Simulation summary

Formula  Symmetry  System  Functional  Remark  Result
BeHg3S4  I-42m  +0.5% biaxial strain in the (001) plane  evGW0@r2SCAN  -  calculated smallest direct gap 1.375 eV
ordered Sn0.5Ge0.25Si0.25  Pmm2  at 0.5 GPa  HSE  -  density of states within about 0.2 eV of the Fermi level 0.015 states/eV per atom
ZrIrP  P-62m  -  vdW-DF3-opt1  -  energy of formation -1.13 eV/atom
ordered Hf0.25Zr0.75P  Pm-3m  -  HSE  -  bulk modulus 148 GPa
RbLi2OCl  P4/mmm  -  HSE  -  median energy of the optical transitions 10.73 eV
Ta4CuAg2  Cmmm  -  WC  -  calculated band gap 0.00 eV
LuInN2  I41/amd  -  HSEsol  -  calculated smallest direct gap 2.180 eV
yuanjiangite (AuSn)  -  -  DFT-LDA  -  density of states within about 0.4 eV of the Fermi level 0.325 states/eV per atom
ordered W0.6Mo0.4C  P-6m2  -  GGA-PBEsol  without LO-TO splitting  top optical phonon 745 cm-1
MgScTi  P4/nmm  -  GGA-PBEsol  -  lowest optical phonon at the zone centre (negative if imaginary) 99.17 cm⁻¹
TiAu5  Cmmm  -  PBEsol+SOC  -  net moment 0.11 μB/atom
CdSnAsSb  R3m  -  PET-OMat-S (machine-learned potential)  -  lowest optical phonon at the zone centre (negative if imaginary) 34.02 cm⁻¹